{"compound": "orthorhombic ordered FeGa0.25Al0.75", "space_group": "Pmmm, No. 47", "method": "BEEF-vdW", "DOS within ~0.4 eV of EF [states/eV per atom]": 1.100, "spin polarisation near the Fermi level [%]": -58.65, "maximum local spin moment [μB]": 0.996}